rev-vdW-DF2//r2SCAN+rVV10 run on bare Ru(0001) surface, reaction Ru(tmm)(CO)3 → Ru(tmm)(CO)2* + CO* (Ru(tmm)(CO)3 = tricarbonyl(trimethylenemethane)ruthenium) at a full inhibitor layer of 1-hexyne (bound by BuCCH → C6H9* + ½ H2; 6.3 per nm²), less one molecule per cell,, 1.57 nm² periodic slab model (remark: not checked against measurements; other bonds change too; the top may be a constrained point on the way into the layer) finished: transition-state energy (relative to the separated reactants) = 3.51 eV, shift of the transition-state energy by the inhibitor (inhibited less uninhibited surface, each at its best site) = 6.85 eV
HSE06 on r2SCAN geometries run on amorphous InGaZnO4 of low density (4.75 g/cm³), H atom (of a hydroxyl; nearest O at 0.977 and 1.75 Å; its O has Zn at 1.91 Å (which has 4 O), In at 2.26 Å (4 O)) at interstitial H (charge -1; as a hydroxyl; nearest metals Zn at 2.3 Å, Ga at 2.3 Å, In at 2.6 Å, In at 2.8 Å and In at 2.8 Å) (remark: such values missed their lab check, which had only other elements; a learned potential made the glass; it may ionize in a larger cell; metals trap two of the electrons, and in HSE06 such forms are almost never as stable as charge +1; includes a lasting rearrangement of the glass) finished: quadrupole coupling C_Q of ²H = 0.249 MHz, field-gradient asymmetry η = 0.03